DFT results

TaV2C (space group No. 194); DFT (r2SCAN); net magnetic moment μ: 0.00 μB/atom
Li2Sr2Ge3 (space group Cmcm), wavelength: 633, thickness: 10; DFT (PBEsol); lowest plasma energy E_p over electric-field directions: 2.20 eV; second-highest principal plasma energy divided by the highest: 0.75; reflectance at 633 nm: 36 %; −ε′/ε″ (633 nm): 0.00; lightness in CIE L*a*b* colour space: 71; a* (+ red, − green): -6
MgPdAl (space group No. 62); r2SCAN+rVV10; enthalpy of formation: -0.62 eV per atom
BiSiTe3 (space group P-31m); vdW-DF-cx; calculated density: 6.32 g/cm3; formation energy with respect to competing phases: -38 meV/atom